Calculated properties

ωB97M-V with measured sublimation enthalpies predicts that the reaction Ru(cymene)(chd)(g) + 16 (CH3)2NNH2(g) → Ru(s) + 16 CH3NCH2(g) + 16 HCN(g) + 27 H2(g) (chd: 1,3-cyclohexadiene, cymene: p-cymene) (remark: this method missed its lab check) has a heat of reaction at 298 K (ΔH) of 22.98 eV. r2SCAN with HSE06 band edges predicts that substitutional C on the Zr site (CZr) in polar orthorhombic O2Zr (remark: the carriers may be the host's own; a charge may not be stable; the host's gap may be too narrow; the carriers probably lie mostly on the host's atoms) has an E(4+/3+) - E_VBM of 0.65 eV and an E_CBM - E(4+/3+) of 4.85 eV. HSE06 predicts that self-localized holes in the peroxide configuration (q = +2) in an amorphous In-Ga-O network with 1 In to every 2 Ga (on atoms within a few Å of an O site at the top of the valence band, originally bonded to Ga at 1.95 Å, In at 2.14 Å, In at 2.23 Å, Fermi level at the conduction band minimum, against the perfect film) (remark: a learned potential made the glass; not checked against measurements, and a related check on crystals missed; one site in one model) has a defect formation energy E^f[X^q] for q = +2 of 2.98 eV. HSE06 ΔSCF on r2SCAN geometries predicts that an O atom (neighbours Ga at 1.97 Å (which has 5 O), Zn at 2.11 Å (5 O), In at 2.16 Å (5 O), In at 2.33 Å (4 O); 3.54 Å from the defect) at an O vacancy (charge 0; the missing O was bonded to 2 In, 1 Ga and 1 Zn; nearest metals In at 1.9 Å, Zn at 2.0 Å, Ga at 2.0 Å, In at 2.1 Å and Zn at 3.3 Å) in amorphous InGaZnO4 (remark: not checked against measurements; a learned potential made the glass) has an O 1s core-level binding energy shift relative to the O average in the defect-free film of 0.30 eV. RPBE//rev-vdW-DF2 predicts that SiClI3* → SiI3* + Cl* on Si-terminated TiSi(210) (b < c < a) (remark: an earlier saddle may be higher; it probably has a faster way to split; no saddle was found on the path) has an E_a,app along the proposed path (gas-phase reactant as reference) of -0.21 eV. HSE06 gives interstitial Co in monoclinic HfO2 (P21/c) (charge +1, spin 1, about Ci symmetry, nucleus: O with 1 Co at 2.00 Å and 3 Hf at 2.09 to 2.17 Å, 2.0 Å from the atom with the most spin, mean of 2 alike) a ¹⁷O principal hyperfine coupling constant (smallest in magnitude) of -9.43 MHz, a principal component of A(¹⁷O) with the second-largest magnitude of -10.7 MHz, a ¹⁷O principal hyperfine coupling constant (largest in magnitude) of -19.2 MHz and a core correction A_1c to the ¹⁷O Fermi-contact hyperfine coupling of 1.99 MHz. r2SCAN gives a Ga atom (neighbours O at 1.82, 1.83 and 1.87 Å; nearest metal Zn at 2.84 Å; 1.81 Å from the defect) with the most spin in its sphere at an O vacancy (charge +1; the missing O was bonded to 2 Ga and 2 Zn; nearest metals Zn at 1.7 Å, Ga at 1.8 Å, Ga at 2.2 Å, Zn at 2.9 Å and Ga at 3.6 Å) in a-GaZnO (Ga:Zn = 1:2) (remark: a learned potential made the glass; this form is never the stable one in HSE06) a s-projected atomic spin population (PAW sphere) of 0.056 electrons, a p-electron spin moment of the atom within its PAW sphere of 0.079 electrons and a spin-up minus spin-down d occupation in the atom's PAW sphere of 0.016 electrons. r2SCAN gives a Ga atom (neighbours O at 1.83, 1.89 and 1.92 Å; H at 1.60 Å; nearest metal Zn at 2.81 Å; 1.6 Å from the defect) at an O vacancy holding two H (charge 0; as two H on metals; the missing O was bonded to 1 Ga and 3 Zn; nearest metals Ga at 1.8 Å, Zn at 2.0 Å, Zn at 2.2 Å, Zn at 2.2 Å and Ga at 3.0 Å) in amorphous phase of In-Ga-Zn-O with 1:3:2 cation stoichiometry (remark: such values missed their lab check; a learned potential made the glass) a ⁷¹Ga quadrupole coupling C_Q (eQV_zz/h) of -17.8 MHz and a quadrupolar asymmetry of 0.60. rev-vdW-DF2//r2SCAN+rVV10 gives the ligand transfer F* + BCl3 → Cl* + BFCl2, which hands Cl to a top Sn atom (originally bonded to 6 F) on SnF4 (001) surface (1.65 nm² cell) (remark: r2SCAN+rVV10 missed its lab check on barriers) an intrinsic activation energy (relative to the adsorbed reactant) of 0.54 eV, an energy of the transition state relative to the isolated reactants of 0.33 eV, a reverse reaction barrier with the products still adsorbed of 1.44 eV and a largest cumulative energy rise from any state to a later one on the reaction and desorption pathway of 0.54 eV. a collision-limit estimate on ωB97M-V//PBE0-D3(BJ) gives the gas-phase reaction GeMe3(OtBu) → GeMe2(OtBu) + Me (remark: not checked against measurements) a log10 of an upper bound on the high-pressure rate constant in s⁻¹ at 200 °C of -17.9, a log10 of an upper bound on the high-pressure rate constant in s⁻¹ at 300 °C of -11.5 and a log10 of an upper bound on the high-pressure rate constant in s⁻¹ at 400 °C of -7.1. rev-vdW-DF2 gives the band of the bend of H bonded to two Si (the lower in wavenumber of 2 such; one mode per cell) at the reacting site after the step Cl* + H* → HCl(g) (with both atoms from the first of two neighbouring top atoms that aren't dimerised (SiH-Cl and SiH-H); each site atom also has an outer H) on otherwise H-covered Ge(001)-2×1, with its top layer of Si (2.6 nm² cell) (remark: the product may have lower forms) a harmonic frequency of 535 1/cm. HSE06 gives substitutional Ca on the In site (CaIn) in AsIn (remark: this method missed its lab check) a maximum stable charge state, q_max of 0.00 e and a lowest stable charge state q of -1 e. r2SCAN on r2SCAN+rVV10 geometries gives a free-standing (11-20) film of 6 cation layers cut from α (corundum, R-3c) Ga2O3 (indexed on a 5.0 × 5.0 × 13.4 Å cell, with 2 H2O taken up on each face per 39 Å² cell) (remark: the same calculation in r2SCAN+rVV10 missed its lab check) a surface energy (mean of both faces, relative to the crystal and free H2O at 0 K) of 0.28 J m⁻² and an adsorption energy per H2O relative to the bare film (negative if favorable) of -1.625 eV. r2SCAN-D4//ωB97X-D3(BJ) predicts that dissociative ionization of gas-phase WO2Cl by electron impact to give WO2⁺ + Cl + 2e⁻ (remark: not checked against measurements) has a 0 K thermochemical limit for the reaction of 13.67 eV. rev-vdW-DF2 predicts that SiCl4 in solid form (molecular crystal, space group P21/c, 4 formula units per primitive cell, hypothetical packing copied from the Ge analogue) (remark: this method missed its lab check on differences between like compounds; this functional's sublimation energies depend on the pseudopotentials) has an energy of sublimation in the static-lattice approximation of 50.1 kJ mol⁻¹, a heat of sublimation at 298 K of 45.2 kJ mol⁻¹, an energy required to separate the crystal into isolated molecules frozen at their crystal geometry of 50.2 kJ mol⁻¹ and an energy change on relaxing an isolated molecule from its crystal geometry of 0.0 kJ mol⁻¹. HSE06 ΔSCF on r2SCAN+rVV10 geometries gives a Hf atom (in C6H19AlHfN3O2; bonded to O and 3 N) of the adsorbed product of the step Al-O-H* + Hf(NMe2)4 → Al-O-Hf(NMe2)3* + HNMe2 (earlier: AlMe3 monomer binds at O-H and loses Me as CH4, then H2O replaces the grafted group's Me with OH, releasing CH4 (twice)) on α-cristobalite SiO2(101) with 4.9 single silanols per nm² (coverage 0.61 per nm²) (remark: its lab check passed, but had no case like this; its calibration, in a metal, may not carry over; the product may have lower forms; less sure for a transition metal in a compound) a Hf 4f7/2 BE (vs. E_vac of the adsorbate-free surface, one-point calibration to experiment) of 20.82 eV. PBE0-D3(BJ)/SMD//B3LYP-D4 predicts that Ge–Si bond oxidation by aqueous H2O2/NH3 in the GeH2(SiH3)-SiH3 cluster model of SiGe (3 further explicit waters, etchant at 1 mol/L, its parts already together, multistep oxidation) (remark: this method missed its lab check; the vibrations don't confirm a saddle; ωB97M-V's barriers for Ge and SiGe are far above those from measured etch rates) has a Δ‡G at 25 °C (greatest increase from the reactants or any preceding local minimum) of 85.0 kJ mol⁻¹ and a log10 of the Eyring rate constant per bond (s⁻¹) at 25 °C and 1 M preassociated etchant of -2.1. RPBE//rev-vdW-DF2 gives the reaction Mo((CH3)3CN)2(N(CH3)2)2(NH2)* → Mo((CH3)3CN)2(N(CH3)2)2(NH)* + H* on Mo/N-terminated β-Mo2N(001) (remark: this method puts whole depositions too far uphill) a Δ_rE for separately adsorbed species of -0.38 eV. HSE06 on r2SCAN geometries gives an O atom (neighbours Ga at 1.82 Å (which has 4 O), Ga at 1.90 Å (4 O), In at 2.25 Å (5 O), In at 2.56 Å (7 O); 2.57 Å from the defect) at an O vacancy (charge +2; the missing O was bonded to 2 In and 1 Ga; nearest metals Ga at 2.5 Å, In at 2.5 Å, In at 2.6 Å, Ga at 2.7 Å and In at 3.4 Å) in a-InGaO (In:Ga = 1:1) (remark: such values missed their lab check; a learned potential made the glass) a nuclear quadrupole coupling constant C_Q of ¹⁷O of 4.90 MHz and a quadrupolar asymmetry of 0.35. HSE06 on r2SCAN geometries predicts that InGaZnO4:W (R3m, 25% substitution on the In site, [W] = 3.1×10²¹ cm⁻³) (crystal with Ga and Zn in separate layers, periodic array of neutral dopants, at the undoped r2SCAN lattice, no spin-orbit coupling) (remark: this method missed its lab check; dopant states pin the Fermi level, so the carrier count is an estimate) has a Fermi level position with respect to the valence band edge (E_F − E_v) of 3.492 eV and an increase in the optical gap ΔE_g,opt of 0.498 eV. r2SCAN-D4/SMD//B3LYP-D4 predicts that the cleavage of the Ta–O bond by H2SO4 in water for the TaO(OH)2-OTaO(OH)2 cluster model of Ta2O5 (3 further explicit waters, etchant at 1 mol/L, its parts already together, a path on which the metal first binds the new group) (remark: this method missed its lab check; the metal has fewer neighbors than in many solids, so may react far more easily than its film; the metal may hold too few waters; ωB97M-V's barriers on metals are below measured ones; forms with a further bridge, which can be much lower, were left out) has a Δ‡G at 25 °C (greatest increase from the reactants or any preceding local minimum) of 55.5 kJ mol⁻¹ and a log10 of the Eyring rate constant per bond (s⁻¹) at 25 °C and 1 M preassociated etchant of 3.1. RPBE//rev-vdW-DF2 gives Ti(N(CH3)2)Cp adsorbed on N/Ti-terminated TiN(100) (remark: the same calculation in rev-vdW-DF2 missed its lab check) a ΔE_form (ref. Ti(s), CH4(g), NH3(g), H2(g)) of 7.71 eV. HSE06 predicts that a carbon dangling bond (three silicon neighbors) with added fluorine near the interface between Al2O3 and the (0001) face of 4H-SiC (1.1 Å into the 4H-SiC from interface 2, the C face, (000-1), of 4H-SiC against Al2O3) (remark: one site in one model; the site was built around H, so may be tight; a lower structure may be missing; the passivant also bonds to other atoms; includes a wider rearrangement of the stack; not checked against measurements) has a binding energy (positive if bound) relative to interstitial F 4.8 Å into the 4H-SiC (Fermi level at mid-gap of 4H-SiC) of 3.13 eV and a binding energy (positive if bound) relative to interstitial F 4.8 Å into the 4H-SiC (Fermi level at the CBM of 4H-SiC) of -0.01 eV. ωB97M-V//ωB97X-D3(BJ) predicts that ion-pair production in the gas phase (e + SrF2 → SrF⁺ + F⁻ + e) (remark: not checked against measurements) has a 0 K thermochemical limit for the reaction of 7.90 eV. r2SCAN predicts that a Ga atom (neighbours O at 1.87, 1.91, 1.98, 1.99 and 2.02 Å; nearest metal Ga at 3.03 Å) in a-InGaO (In:Ga = 3:1) (defect-free, quenched sample 1) (remark: not checked against measurements; a learned potential made the glass) has a Ga 1s binding energy shift without final-state effects, relative to the Ga average in the defect-free film of -0.21 eV. PBEsol predicts that Ga-doped layered hexagonal Al0.75Sc0.25N (16.7% of cation sites, layers held flat) (clamped to the wurtzite phase's (0001) plane at -2% biaxial strain, one quasi-random Al28Sc12Ga8N48 cell) (remark: not checked against measurements) has an a of 3.168 Å and a c of 4.667 Å. PBEsol ΔSCF on r2SCAN+rVV10 geometries predicts that a surface Y atom (bonded to 4 O and 3 F; 1.3 Å below the surface's top heavy atom; one of 8 alike) of fluorinated bixbyite Y2O3(111) at a coverage of 9.3 F atoms nm⁻² (remark: its lab check passed, but had no case like this; one of several forms of this termination; its calibration, in a metal, may not carry over; less sure for a transition metal in a compound) has an Y 3d5/2 binding energy (referenced to the vacuum level, calibrated to one measured line) of 161.78 eV. RPBE ΔSCF on r2SCAN+rVV10 geometries gives a Cl atom (in Cl3Hf; bonded to Hf, and to Ir of the surface) of the adsorbed product of the step HfCl4 → HfCl3* + Cl* on Ir(111) (clean surface) (coverage 0.98 per nm²) (remark: not checked against measurements; the product may have lower forms) a Cl 2p3/2 BE shift (after adding the work function of the surface without adsorbates, reference: Cl attached to Hf in HfCl4 vapor) of -1.94 eV. HSE06 (relaxed in HSE06) gives interstitial O in amorphous Ga-Zn oxide (Ga:Zn = 1:5) (at a site where it rests at charge 0 as a peroxide ion, with O bonded to Zn at 1.94 Å, Zn at 2.00 Å, and O bonded to Zn at 1.96 Å, Zn at 1.97 Å) (remark: a learned potential made the glass; not checked against measurements, and a related check on crystals missed; the RPA puts such levels lower in energy; one site in one model) an E_CBM - E(0/2−) of 1.14 eV. DD-PBE0 on HSE06 geometries predicts that interstitial Pt in diamond cubic Si (Fd-3m) (charge +1, spin 1/2, about C2h symmetry, nucleus: Si with 4 Si at 2.34 to 2.36 Å, 2.34 Å from the atom with the most spin, mean of 2 alike) (remark: probably depends on the cell's size) has a net unpaired spin inside the atomic Voronoi polyhedron of 0.006 electrons. optB88-vdW//rev-vdW-DF2 predicts that the (310) surface of CoSi (P213) (outer planes as cut: Si/Si/Co/Si at depths of 0.0/0.2/0.3/0.6 Å) (remark: not checked against measurements) has a surface energy (at mid-range chemical potentials) of 2.11 J m⁻². HSE06 predicts that Ca-Nb co-doped wurtzite GaN with 33.3% Ca and 16.7% Nb on the cation sites (stress-free, one quasi-random Ga24Ca16Nb8N48 cell) (remark: not checked against measurements) has an ε_⊥^S (static, E ⊥ c) of 12.97 and a clamped static relative permittivity along the c axis of 16.03.